LAK on r2SCAN geometries run on amorphous In-Ga oxide (In:Ga = 3:1), In atom (neighbours O at 2.06, 2.09, 2.18, 2.24 and 2.28 Å; nearest metal Ga at 3.03 Å; 2.2 Å from the defect) at an O vacancy with one H 3.9 Å away (charge 0; as H on metal; the missing O was bonded to 1 In and 2 Ga; the metals nearest to the vacant site are Ga at 1.4 Å, In at 2.2 Å, In at 2.5 Å, In at 2.6 Å and In at 3.6 Å) (remark: a learned potential made the glass; this form is never the stable one in HSE06) finished: spin-up minus spin-down s-electron count in the atomic PAW sphere = 0.014 electrons, p spin population ρp inside the atom's PAW sphere = 0.018 electrons, d-orbital spin population in the atom's PAW sphere = 0.008 electrons
rev-vdW-DF2 run on tungsten(IV) sulfide [P63/mmc], 2H, tensile loading ∥ [10-10], uniaxial stress state (remark: not checked against measurements) finished: engineering tensile strain at peak stress = 27.5 %
HISS run on vacant N site near the boundary between Al2SiO5 and GaN(0001), Al2SiO5/GaN interface 2, nitrogen-polar (000-1) orientation of the GaN, 0.8 Å into the GaN (remark: one site in one model; shallow levels aren't counted; includes a wider rearrangement of the stack) finished: stable defect charge at EF − EV = 0, with EV that of GaN = 3 e, q(EF = E_CBM), GaN = 0.00 e
HSE06 run on ordered Hf0.5Zr0.5O2 [Pc], N–N defect pair (N_O–N_O), polar orthorhombic phase, Hf and Zr in alternate (001) planes, charge +3, spin 1/2, on the O site with 2 Hf and 1 Zr at a mean 2.11 Å and the O site with 2 Hf and 2 Zr at a mean 2.19 Å, about C1 symmetry, nucleus: O with 2 Hf at 2.04 to 2.15 Å and 1 Zr at 2.18 Å, 2.61 Å from the atom with the most spin finished: p contribution to the site's PAW-sphere spin magnetisation = 0.019 electrons